Simulation summary

r²SCAN predicts that NiAl3O6 (space group R3) has a theoretical density of 4.52 g/cm^3, an E_hull (compound itself excluded from the hull) of 42 meV atom⁻¹ and a crystal binding energy relative to isolated atoms of 5.95 eV per atom. r²SCAN predicts that CuRh(SO4)2 (space group C2/m) has a theoretical density of 4.31 g/cm^3, an E_hull (compound itself excluded from the hull) of 40 meV atom⁻¹, a crystal binding energy relative to isolated atoms of 4.30 eV per atom and a N(EF) of 0.09 per eV per atom. r2SCAN+rVV10 predicts that ZrNbMoS5 (space group P-1) has a theoretical density of 4.76 g/cm^3, an E_hull (compound itself excluded from the hull) of 96 meV atom⁻¹, a crystal binding energy relative to isolated atoms of 5.57 eV per atom and a N(EF) of 0.31 per eV per atom. r²SCAN predicts that Ca2Y3Co5C5 (space group Pmmm) has a theoretical density of 4.98 g/cm^3, a crystal binding energy relative to isolated atoms of 5.40 eV per atom and a N(EF) of 0.49 per eV per atom. r²SCAN gives ScTiSi (space group P4/nmm) a theoretical density of 3.68 g/cm^3, a crystal binding energy relative to isolated atoms of 5.20 eV per atom and a N(EF) of 0.608 per eV per atom. r²SCAN predicts that CaMn2Co5 (space group P4/nmm) has a theoretical density of 5.88 g/cm^3, an E_hull (compound itself excluded from the hull) of 234 meV atom⁻¹, a crystal binding energy relative to isolated atoms of 3.90 eV per atom and a N(EF) of 0.68 per eV per atom. r²SCAN gives SrTa3O4 (space group C2/m) a theoretical density of 9.71 g/cm^3, an E_hull (compound itself excluded from the hull) of 84 meV atom⁻¹, a crystal binding energy relative to isolated atoms of 7.12 eV per atom and a N(EF) of 0.24 per eV per atom. r²SCAN predicts that Sc3InN4 (space group Cmmm) has a theoretical density of 5.42 g/cm^3 and a crystal binding energy relative to isolated atoms of 5.79 eV per atom. r2SCAN+rVV10 gives ArSe2 (space group P21) a theoretical density of 3.51 g/cm^3, an E_hull (compound itself excluded from the hull) of 17 meV atom⁻¹ and a crystal binding energy relative to isolated atoms of 1.82 eV per atom. r2SCAN+rVV10 gives Li24Zr6O19(O2)5 (space group P1) a theoretical density of 3.52 g/cm^3, an E_hull (compound itself excluded from the hull) of 37 meV atom⁻¹ and a crystal binding energy relative to isolated atoms of 5.08 eV per atom. HSEsol predicts that Pb2SbBr (space group R-3m) has a theoretical density of 7.90 g/cm^3 and an E_hull (compound itself excluded from the hull) of -7 meV atom⁻¹. r²SCAN gives PtSnTe (space group Pca21) a theoretical density of 10.46 g/cm^3, an E_hull (compound itself excluded from the hull) of -93 meV atom⁻¹, a crystal binding energy relative to isolated atoms of 4.28 eV per atom and a N(EF) of 0.02 per eV per atom. r²SCAN gives Ir2O3F (space group C2/m) a theoretical density of 11.03 g/cm^3, an E_hull (compound itself excluded from the hull) of 53 meV atom⁻¹, a crystal binding energy relative to isolated atoms of 4.94 eV per atom and a N(EF) of 0.46 per eV per atom. r²SCAN predicts that Mn2CoRh (space group Immm) has a theoretical density of 8.61 g/cm^3, an E_hull (compound itself excluded from the hull) of 43 meV atom⁻¹, a crystal binding energy relative to isolated atoms of 4.42 eV per atom and a N(EF) of 0.47 per eV per atom. r2SCAN+rVV10 predicts that Pd2Se3 (space group C2/c) (ISPIN = 1) has a theoretical density of 7.42 g/cm^3, a crystal binding energy relative to isolated atoms of 3.71 eV per atom and a N(EF) of 0.445 per eV per atom. r²SCAN gives LaMnFeCrN4 (space group P31) a theoretical density of 5.84 g/cm^3, an E_hull (compound itself excluded from the hull) of 107 meV atom⁻¹, a crystal binding energy relative to isolated atoms of 5.07 eV per atom and a N(EF) of 0.15 per eV per atom.